DFT results

Zn$_4$InAl$_5$S$_{12}$(110) (P1) by r²SCAN -> γ$_{surf}$ 0.6 J/m2
Zn$_7$MnV$_{16}$O$_{48}$(110) (C2/m) by r²SCAN (remark: perhaps lowered by a distortion) -> γ$_{surf}$ 0.9 J/m2